SevenNet-0 (machine-learned potential) run on magnesium telluride in Fm-3m finished: formation energy from the elements = -0.83 eV atom⁻¹; vs experimental value: MgTe (wurtzite (B4), P63mc): formation enthalpy -208 kJ/mol (298 K)
DFT-PBEsol run on BaTiAs2O8 in P-3 finished: formation energy from the elements = -2.14 eV atom⁻¹
WC run on SrZnAs in C2/m (remark: doubtful: it includes the strain energy of another functional's geometry) finished: formation energy from the elements = -0.76 eV atom⁻¹
DFT-HSE06 run on ZrTiAu intermetallic in I4mm (remark: doubtful: it includes the strain energy of another functional's geometry) finished: formation energy from the elements = -0.39 eV atom⁻¹
r2SCAN+SOC run on Cu2ZnIn2Se5 (copper zinc indium selenide) in Cm (remark: doubtful: it includes the strain energy of another functional's geometry) finished: formation energy from the elements = -0.60 eV atom⁻¹
DFT-r2SCAN run on La6AsPSe4 in C2/m finished: formation energy from the elements = -2.16 eV atom⁻¹
DFT-PBEsol run on CaSrMgMoO6 in F-43m finished: formation energy from the elements = -2.67 eV atom⁻¹
GAM run on Li4CaP2 (lithium calcium phosphide) in R-3m (remark: doubtful: it includes the strain energy of another functional's geometry) finished: formation energy from the elements = -0.45 eV atom⁻¹
DFT-PBEsol run on RuRhP in F-43m finished: formation energy from the elements = -0.58 eV atom⁻¹
MACE-MPA-0+D3(BJ) (machine-learned potential) run on AgInSnSe4 (silver indium tin selenide) in I-4 finished: formation energy from the elements = -0.39 eV atom⁻¹
DFT (LDA) run on Ba3Hf2O7 in I4/mmm (remark: doubtful: it includes the strain energy of another functional's geometry) finished: formation energy from the elements = -3.62 eV atom⁻¹
DFT-r2SCAN run on ZrNbGa2Sb2 (zirconium niobium gallium antimonide) in P4mm finished: formation energy from the elements = -0.40 eV atom⁻¹
PET-MAD-S 1.6 (machine-learned potential) run on cubic BaCl2 in Fm-3m finished: formation energy from the elements = -2.98 eV atom⁻¹; vs experimental value: BaCl2 (Pnma): formation enthalpy -858.6 kJ/mol
DFT-HSE06 run on cesium pentafluoroaluminate in P4/mmm finished: formation energy from the elements = -3.37 eV atom⁻¹
r2SCAN+D3(BJ)-ATM run on Ti5Al intermetallic in Cmmm finished: formation energy from the elements = -0.17 eV atom⁻¹
DFT-r2SCAN run on ZnGa2SiP4 in I-42m finished: formation energy from the elements = -0.46 eV atom⁻¹